According to rev-vdW-DF2//r²SCAN+rVV10, the reaction O-H* + MoO2Cl2 → O-MoO2Cl* + HCl at a full inhibitor layer of hexafluoroacetylacetone (enol) (bound by Hhfac + OH* → C5HO2F6* + H2O; 2.7 per nm²), less one molecule per cell, on OH-terminated amorphous Al₂O₃ (7.2 OH nm⁻²) (1.11 nm² cell) (remark: not checked against measurements; one patch of a glass that a learned potential made; the slab has a lower form) has a transition-state energy relative to the separated reactants of 0.21 eV, a reaction barrier from the adsorbed state of 0.69 eV, a ΔEr for forming the adsorbed products from the non-interacting reactants of 0.00 eV and an overall energy change of reaction from isolated reactants to isolated products of 0.07 eV.